With r²SCAN, we obtain for ScHfFeCo (#216) a mean Bader charge on scandium atoms of 1.44 e, a mean Bader charge on hafnium atoms of 1.19 e, a mean Bader charge on iron atoms of -1.29 e and a mean Bader charge on cobalt atoms of -1.35 e.
Calculations on Ca₂Zn₄GeSi₃ (#115) with r²SCAN yield a mean Bader charge on calcium atoms of 1.41 e, a mean Bader charge on zinc atoms of -0.01 e, a mean Bader charge on germanium atoms of -0.49 e and a mean Bader charge on silicon atoms of -0.77 e.